Computed values

Compound; Case; Functional; Remark; Result
gaseous RuBr(CO)4; name: bromotetracarbonylruthenium; binary-encounter-Bethe (BEB) theory on Hartree-Fock orbitals with an ωB97M-V threshold; "not checked against measurements; Hartree-Fock's electronic state may differ from DFT's"; "maximum total EI cross section 18.2 Å²; electron energy at the ionization cross section maximum 86 eV"
the reactant complex of the gas-phase reaction HfCpCl3 + cyclo[NHSiH2NHSiH2] → Hf(cyclo[NSiH2NHSiH2])Cl3 + CpH; "singlet; second reactant: a molecular model of a silazane ring of two Si; surface modeled: silicon nitride"; r2SCAN-D4//ωB97X-D3(BJ); "not checked against measurements; a structure keeps a stray imaginary mode"; relative enthalpy ΔH at 298 K (isolated reactants taken as zero) -44.9 kJ mol⁻¹
clean Si(111)-2×2 with adatoms; "reaction H2O(g) → OH* + H* (dissociative adsorption; OH goes to the Si adatom and H to the Si rest atom) at an adatom and the nearest rest atom (bare Si and bare Si), in-plane supercell area of 1.54 nm²"; r2SCAN+rVV10; -; "transition-state shift in the cell's outward dipole with respect to the surface before the reaction step 0.30 e Å; Hirshfeld partial charge of the reacting O at the TS -0.18 e; Hirshfeld partial charge of the reacting H at the TS 0.05 e; change in the cell's outward dipole (with the products adsorbed, from the surface before the step) 0.19 e Å"
an isolated pair of neutral Mn and Sn atoms; lowest electronic state found, relative to the separate atoms; scalar-relativistic Hartree-Fock; not checked against measurements; "E_int at R = 2.2 Å 1.027 eV; E_int at R = 2.4 Å -0.112 eV"